First-principles data

| Formula | Space group | Theory | Result |
|---|---|---|---|
| InSbO3 | P21/c | r²SCAN+rVV10 | crystal density 6.73 g/cm3; E_coh per atom 4.45 eV/atom |
| monoclinic BiInS2 | P21/m, No. 11 | r²SCAN+rVV10 | crystal density 6.24 g/cm3; energy above the convex hull of competing phases 26 meV per atom; E_coh per atom 3.37 eV/atom; total density of states (TDOS) at EF 0.13 per eV per atom |
| monoclinic La3Th4Ga3 | P21/m, No. 11 | r2SCAN meta-GGA | crystal density 8.73 g/cm3; energy above the convex hull of competing phases 51 meV per atom; E_coh per atom 4.77 eV/atom; total density of states (TDOS) at EF 0.98 per eV per atom |
| NiAl2O3(O2) | C2/c | r²SCAN+U | crystal density 4.53 g/cm3; energy above the convex hull of competing phases 45 meV per atom |